Calculated properties

Within r²SCAN + transition-state theory with a kT/h prefactor, a near-interface Si dangling bond with three Si back-bonds at SiO2/Si(001) in model 3 (0.8 Å into the Si from interface 2, total charge -1, reaction: Si-H + H in a bond of the channel → bare Si + H2) (remark: one path at one site in one model; the bonds that change differ from those named; the reactants have a lower arrangement; the same calculation in HSE06 missed its lab check) is found to have a log10 of the ZPE-corrected forward rate constant in s⁻¹ at 125 °C of 4.3 and a log10 of the ZPE-corrected forward rate constant in s⁻¹ at 400 °C of 8.1.

Within detailed balance with unit sticking on r²SCAN+rVV10//rev-vdW-DF2, AlH3 surface species on an Al3Ti(110) slab with aluminum termination (remark: the same calculation in rev-vdW-DF2 missed its lab check on binding energies) is found to have a log₁₀ of the desorption rate coefficient in s⁻¹ at 200 °C of -6.1, a log₁₀ of the desorption rate coefficient in s⁻¹ at 300 °C of -2.2 and a log₁₀ of the desorption rate coefficient in s⁻¹ at 400 °C of 0.5.

A surface Ru atom (bonded to 9 Ru, and to C of the adsorbate; 1.2 Å below the adsorbate-free surface's top heavy atom; one of 2 alike) beside reacted GaMe3 (split into CH3Ga (on Ru) and 2 × CH3 (on Ru)) on O(2×2)/Ru(0001) surface with hcp-site O at 1/4 ML coverage (coverage = 0.99/nm2) was studied in r²SCAN+rVV10 (remark: other products may be lower), where its shortest Ru–Ru bond length equals 2.59 Å, its Ru-Ru bond length (max) equals 2.71 Å and its length of the Ru-C bond to the adsorbed species equals 2.14 Å.

the aqueous reaction HF + SiF3(OAs(OH)2) → SiF4 + As(OH)3 (undissociated molecules at 1 mol/L in pure water, no explicit solvent) was studied in PBE0-D3(BJ)/SMD//B3LYP-D4 (remark: checked against only a few measurements; the continuum hydrates HF too weakly), where its reaction free energy at 25 °C equals -15.7 kJ/mol.

The reaction Hf-O + HF → Hf-F + H-O of one molecule with one Hf-O bond in amorphous Hf2Si2O5N2 network (at one 1.89 Å bond picked as typical, with the attacked Hf bonded to 3 O and 2 N, and the leaving O to 1 Si and 1 Hf at an angle of 157° to the bond) was studied in r²SCAN on r²SCAN+rVV10 geometries (remark: the same calculation in r2SCAN+rVV10 missed its lab check on reaction energies; a learned potential made the glass; the search is unsure in glasses with a metal; the attacked bond doesn't fully break), where its reaction energy ΔE referenced to the isolated molecule and the bare glass, negative if favorable equals -0.15 eV.

Within optB88-vdW on rev-vdW-DF2 geometries, an ordered monolayer of the sulfonic acid C10H5F17O3S (R-SO3H → RSO3* + ½ H2, R = 1H,1H,2H,2H-perfluorodecyl) on clean Cu(111) (1-molecule cell, 3.04 molecules/nm²) (remark: this kind of calculation missed its lab check; such changes were mostly too negative; noisy by about 0.05 eV) is found to have a work function shift relative to the uncoated surface of 0.01 eV.

Within HSE06, V_O in amorphous In-Ga-Zn-O (In:Ga:Zn = 5:1:3 at. ratio) (averaged over 4 O sites, each coordinated by 2 In, 1 Ga and 1 Zn) (remark: a learned potential made the glass; probably too shallow; leaves out levels buried in the valence band; some of its traps are shallow in r2SCAN, and may ionise in a larger cell) is found to have an EKS − E_CBM for the filled defect level, q = 0 of -1.07 eV.

Within r²SCAN+rVV10, a short-circuited CoSi2(110)/Hf0.5Zr0.5O2(001)/CoSi2(110) capacitor with a ferroelectric Pca2_1 film (8 cation planes thick, ordered alloy, fluorite-type CoSi2 strained to fit the film, abrupt single-domain model, polarization counted from cubic fluorite, at the interface that the polarization points away from) (remark: not checked against measurements) is found to have an areal density of contacts between oxygen in the film and silicon in the electrode of 8.8 per nm², a minimum distance between O in the film and Si in the electrode of 1.68 Å, a mean contact distance between the film's oxygen and the electrode's silicon atoms of 1.72 Å, an areal density of contacts between oxygen in the film and cobalt in the electrode of 5.0 per nm², a minimum distance between O in the film and Co in the electrode of 1.99 Å and a mean contact distance between the film's oxygen and the electrode's cobalt atoms of 2.09 Å.

A Zn atom (neighbours O at 1.95, 2.11, 2.15, 2.26 and 2.38 Å; H at 1.76 Å; nearest metal Ga at 3.08 Å; 1.76 Å from the defect) at interstitial H (charge 0; as H on metal; nearest metals Zn at 1.8 Å, Ga at 2.6 Å, Ga at 2.7 Å, Ga at 2.9 Å and Zn at 3.1 Å) in amorphous In-Ga-Zn-O (In:Ga:Zn = 2:3:1) was studied in r2SCAN (remark: a learned potential made the glass; the isotropic part lacks core polarization; this form is never the stable one in HSE06), where its Fermi contact term a_iso for ⁶⁷Zn equals 22.7 MHz, its ⁶⁷Zn hyperfine tensor eigenvalue closest to zero equals 11.3 MHz, its ⁶⁷Zn hyperfine tensor eigenvalue of second-largest magnitude equals 17.2 MHz and its largest-magnitude ⁶⁷Zn A-tensor principal component equals 39.6 MHz.

Within r²SCAN+rVV10, the reaction Ru(cymene)(chd) → Ru(cymene)* + chd (with further changes of bonds; Ru(cymene)(chd) = (1,3-cyclohexadiene)(p-cymene)ruthenium) on amorphous SiO2 surface with an OH density of 4.1 nm⁻² (slab cell with a surface area of 1.45 nm²) (remark: one patch of a glass that a learned potential made; other bonds change too; the slab has a lower form) is found to have a bond distance of the new Ru-O bond in the final state of 2.04 Å.

Within r²SCAN with HSE06 band edges, interstitial Ta in zinc-blende ZnSe (space group F-43m) (remark: a lower state may be missing; such peaks were too low in GaN) is found to have a photoluminescence peak energy for radiative recombination of a valence-band hole with the defect in charge state +1 of 1.50 eV.

an isolated pair of neutral Be and Rb atoms (lowest electronic state found, the interaction energy over the bare nuclei's repulsion) was studied in scalar-relativistic r²SCAN (remark: not checked against measurements), where its screening function Φ(R = 0.1 Å) equals 0.481, its screening function Φ(R = 0.125 Å) equals 0.416, its screening function Φ(R = 0.15 Å) equals 0.361, its screening function Φ(R = 0.2 Å) equals 0.277, its screening function Φ(R = 0.25 Å) equals 0.221 and its screening function Φ(R = 0.3 Å) equals 0.183.

the reaction Ti(CH3NCH2)(N(CH3)2)* → Ti(N(CH3)2)* + CH3NCH2* on Al-terminated γ-TiAl(110) was studied in rev-vdW-DF2 (remark: this method puts whole depositions too far uphill), where its ΔE of reaction with adsorbates at infinite separation equals 1.08 eV.

The reaction Hf(NMe2)4 → C8H23HfN4* + H* (by C-H scission; Hf(NMe2)4 = tetrakis(dimethylamido)hafnium) at a full inhibitor layer of (diethylamino)trimethylsilane (bound by SiMe3(NEt2) → SiC7H18N* + ½ H2; 2.0 per nm²) on bare W(110) (1.48 nm² cell) was studied in r²SCAN+rVV10 (remark: not checked against measurements; the inhibitors move aside, over an unknown barrier), where its reaction energy before product desorption, relative to the separated reactants equals -0.14 eV.

Within PBEsol (partly with r²SCAN force constants) + T-matrix and Boltzmann transport, carbon at the beryllium position (C_Be) in bromellite (beryllium oxide) (+2 charge state, 1 × 10²⁰ defects per cm³, excluding scattering by free carriers, isotropic average) (remark: the same calculation in r2SCAN missed its lab check on dopants that give free carriers; the defect's scattering is probably a little low) is found to have a κL (300 K, defect IFC perturbation only) of 195 W/m-K.

loss of one H atom from adsorbed SiHI3 to the surface, forming SiI3* and H*, on Si-terminated CoSi2(111) was studied in RPBE//rev-vdW-DF2 (remark: not checked against measurements), where its ΔE of reaction with adsorbates at infinite separation equals -0.94 eV.